Compound  Symmetry  System  Theory  Remark  Result
TaNb2V3N6  P-6m2, No. 187  C_N defect (next to 3 Nb and 3 Ta), 16.7% C-doped  revPBE  -  DOS near EF (about ±0.4 eV) 0.328 states/eV per atom
W3Ge2Si4  I4/mmm, No. 139  Al_Ge defect, 10% Al-doped  DFT (PBE)  -  DOS near EF (about ±0.4 eV) 0.201 states/eV per atom
TaWS4  P-6m2, No. 187  -  PBE+D3(BJ)  -  DOS near EF (about ±0.4 eV) 0.330 states/eV per atom
MoRu5  P-6m2, No. 187  Co_Ru defect (site 3 of 3), 20% Co-doped  DFT (LDA)  -  DOS near EF (about ±0.4 eV) 0.994 states/eV per atom; spin polarization around the Fermi energy -0.84 %; total spin magnetic moment of the cell 1.191 Bohr magnetons
TaWS2Se2  P3m1, No. 156  vanadium on the Ta site, 1 in every 4 substituted  PBE+D3(BJ)  -  DOS near EF (about ±0.4 eV) 0.323 states/eV per atom; spin polarization around the Fermi energy -5.26 %; total spin magnetic moment of the cell 1.881 Bohr magnetons; largest atomic spin magnetic moment 1.005 Bohr magnetons
Fe2Co3Ni3  Fmmm, No. 69  -  DFT (PBE)  -  DOS near EF (about ±0.4 eV) 0.884 states/eV per atom; spin polarization around the Fermi energy -45.43 %; largest atomic spin magnetic moment 2.657 Bohr magnetons
rock-salt TiN  -  -  DFT (PBE)  -  DOS near EF (about ±0.4 eV) 0.420 states/eV per atom; highest Γ-point phonon frequency of the simulation cell 539.6 cm⁻¹
Ge2Si3C3Sn2  P3m1  Al substituting for Ge (4-fold site), 16.7% Al  DFT (PBEsol)  -  DOS near EF (about ±0.4 eV) 0.121 states/eV per atom
C15 ZrCo2  Fd-3m  Nb substituting for Zr, 25% Nb  DFT (r2SCAN)  -  DOS near EF (about ±0.4 eV) 1.238 states/eV per atom
CdI2-type FeI2  -  Ag_Fe defect, 25% Ag-doped  DFT (PBE)  -  DOS near EF (about ±0.4 eV) 0.914 states/eV per atom; spin polarization around the Fermi energy -62.61 %; total spin magnetic moment of the cell 12.89 Bohr magnetons; largest atomic spin magnetic moment 3.388 Bohr magnetons
WGeSi  I4mm  Al substituting for Si, 1 in 9  DFT (PBEsol)  -  DOS near EF (about ±0.4 eV) 0.214 states/eV per atom
In6PAs3Sb2  Cm  -  DFT (PBE)  -  DOS near EF (about ±0.4 eV) 0.347 states/eV per atom
SnSi5  P-3m1  P substituting for Si (site 3 of 5), 10% P  DFT (LDA)  -  DOS near EF (about ±0.4 eV) 0.158 states/eV per atom
Li2LaAl  Fm-3m, No. 225  -  optB88-vdW  -  DOS near EF (about ±0.4 eV) 0.425 states/eV per atom
ThAu2Al2  Cmme, No. 67  Cd_Au defect (5-fold site), 1 in every 12 substituted  r²SCAN+D3(BJ)  -  DOS near EF (about ±0.4 eV) 0.353 states/eV per atom
Hf3ZrC4  Pm-3m  -  PBE+rVV10L  -  DOS near EF (about ±0.4 eV) 0.148 states/eV per atom; enthalpy of mixing ΔH_mix from the Fm-3m end members HfC and ZrC 3.044 meV/atom
Hf5ZrTiN7  Cm, No. 8  V_N⁰ defect (site 7 of 7), simulation box of 42 atoms  DFT (r2SCAN)  -  DOS near EF (about ±0.4 eV) 0.323 states/eV per atom
AuSn2  Fm-3m  neutral Sn interstitial, 24-atom cell  BLYP  -  DOS near EF (about ±0.4 eV) 0.475 states/eV per atom
IrMoO5  Amm2, No. 38  V_O⁰ defect (next to 1 Ir and 1 Mo), biaxial ε∥ = +1.2%, (001) plane in the ordered lattice's basis, cell size 28 atoms  LAK  -  DOS near EF (about ±0.4 eV) 0.352 states/eV per atom
Fe3CoB4  Amm2, No. 38  C_i⁰ defect, simulation box of 24 atoms  RPBE  -  DOS near EF (about ±0.4 eV) 0.615 states/eV per atom; spin polarization around the Fermi energy -20.48 %; total spin magnetic moment of the cell 4.808 Bohr magnetons; largest atomic spin magnetic moment 0.790 Bohr magnetons
CrTiHfN3  Imm2, No. 44  -  DFT (PBE)  -  DOS near EF (about ±0.4 eV) 0.375 states/eV per atom; spin polarization around the Fermi energy -13.75 %; largest atomic spin magnetic moment 2.371 Bohr magnetons
SnGeCSi9  Cm  -  DFT (PBE)  -  DOS near EF (about ±0.4 eV) 0.121 states/eV per atom
Hf2Ti3CN4  R3m  -  SCAN  -  DOS near EF (about ±0.4 eV) 0.343 states/eV per atom
HfTiSi4  F222, No. 22  -  DFT (r2SCAN)  -  DOS near EF (about ±0.4 eV) 0.312 states/eV per atom
MnZn  Pm-3m, No. 221  Ni_Mn defect, 25% Ni-doped  DFT (LDA)  -  DOS near EF (about ±0.4 eV) 0.642 states/eV per atom; spin polarization around the Fermi energy -48.69 %; total spin magnetic moment of the cell 7.953 Bohr magnetons; largest atomic spin magnetic moment 2.696 Bohr magnetons
SiGe  Iba2, No. 45  -  DFT (LDA)  -  DOS near EF (about ±0.4 eV) 0.162 states/eV per atom
NiH  Fm-3m  neutral B interstitial, 32-atom cell  r²SCAN+rVV10  -  DOS near EF (about ±0.4 eV) 0.342 states/eV per atom
Ti2S3Se  P3m1, No. 156  V_S⁰ defect (site 3 of 3), simulation box of 24 atoms  DFT (LDA)  doubtful  DOS near EF (about ±0.4 eV) 0.463 states/eV per atom
LiTiO2  I41/amd, No. 141  Zr_Ti defect, 1 in every 8 substituted  DFT (PBE)  -  DOS near EF (about ±0.4 eV) 0.313 states/eV per atom
WMoGeSi3  Cm  As substituting for Ge, 25% As  PW91  -  DOS near EF (about ±0.4 eV) 0.185 states/eV per atom
TiV3Al2C2  P3m1, No. 156  Ge_Al defect (next to 6 Al and 6 V), 1 in every 8 substituted  AM05  -  DOS near EF (about ±0.4 eV) 0.532 states/eV per atom
LiFeP  P4/nmm, No. 129  Cl_P defect, 1 in every 8 substituted  DFT (PBE)  -  DOS near EF (about ±0.4 eV) 0.441 states/eV per atom